We ran HSE06//r2SCAN+rVV10 on the removal of one surface atom as SiF(g) on Si(100)-(2×1), with one Cl on each dimer atom, after replacing 0.8 Cl per nm² by F (1.18 nm² cell) (remark: not checked against measurements; an upper bound) and found that its removal energy at the easiest site found, with any ligands taken from the surface is 6.02 eV.